First-principles data

Calculations on *CH₃OH → *CH₃O + *H on CH₂CHCH₂*-precovered Ru(0001), 2.9 CH₂CHCH₂* nm⁻² (1.02 nm² of surface per periodic cell) with harmonic transition-state theory on r2SCAN+rVV10//rev-vdW-DF2 (remark: the same calculation in rev-vdW-DF2 missed its lab check on clean surfaces' barriers; any barrier to entering the layer is left out) yield a log10 of the reactive sticking coefficient at 300 °C, neglecting site blocking by the layer of -1.3.
With harmonic transition-state theory on optB88-vdW//rev-vdW-DF2, we obtain for the elementary step CH₃OH* → CH₂OH* + H* on O-covered Ir(111) with 9.7 preadsorbed O atoms per nm² (1.03 nm² of surface per periodic cell) (remark: the same calculation in rev-vdW-DF2 missed its lab check on clean surfaces' barriers; the barrier may be too high, as the path starts above the reactants' lowest state; the layer rearranges into a higher form than its reference, and a lower one may exist; the search may have missed a lower arrangement of the layer) a log10 of the reactive sticking coefficient at 300 °C, neglecting site blocking by the layer of -9.7.
Calculations on the reaction Mo((CH3)3CN)2Cl2* → Mo((CH3)3CN)Cl2* + (CH3)3CN* on Mo(110) precovered with 9.1 CO per nm² (1.75 nm² of surface per periodic cell) with harmonic transition-state theory on rev-vdW-DF2 (remark: this method missed its lab check on clean surfaces' barriers; the barrier may be far too high, as the path may not begin at the reactant's lowest pose; the surface itself rearranges; the layer rearranges into a higher form than its reference, and a lower one may exist; any barrier to entering the layer is left out; only an estimate, as no saddle converged; may be too fast, as any rise to the separated fragments isn't counted) yield a log10 of the reactive sticking coefficient at 300 °C, neglecting site blocking by the layer of -1.0.
Calculations on the reaction Ni(EtCp)2* → Ni(EtCp)* + (EtCp)* on Ni/Si-terminated NiSi(111) precovered with 3.9 I per nm² (1.54 nm² of surface per periodic cell) with harmonic transition-state theory on RPBE//rev-vdW-DF2 (remark: the barrier may be too high, as the path starts above the reactants' lowest state; any barrier to entering the layer is left out; may be too fast, as any rise to the separated fragments isn't counted) yield a log10 of the reactive sticking coefficient at 300 °C, neglecting site blocking by the layer of -27.8.
Calculations on the reaction CH3CH2I* → CH2CH2I* + H* on Rh(111) precovered with 5.0 I per nm² (1.01 nm² cell) with harmonic transition-state theory on RPBE//rev-vdW-DF2 yield a log10 of the reactive sticking coefficient at 300 °C, neglecting site blocking by the layer of -23.4.